Simulation summary

When the (110) surface of IrCoGe2 (space group P4/mmm) (8.2 Å film) is calculated with vdW-DF2, the density of states N(E) averaged over approximately E_F ± 0.2 eV is 0.694 states/eV per atom and the largest on-site spin moment is 0.000 Bohr magnetons.